CsGaS2-mC16
functional: evGW0
theoretical bandgap: 5.25 eV

Na2PdAs2 (Cmcm, #63)
functional: HSE06 hybrid DFT
theoretical smallest valence-to-conduction band separation at the same k-point: 1.05 eV

SnSbAs2 (R3m)
functional: r2SCAN meta-GGA
cell volume per atom: 25.9 Å3/atom

LiCoFeO3 (C2/m, #12), gap: HSE06, wavelength: 589, thickness: 500
functional: r2SCAN+U with independent particles and HSE06's gap
ion-clamped dielectric constant within the independent-particle approximation (IPA): 4.82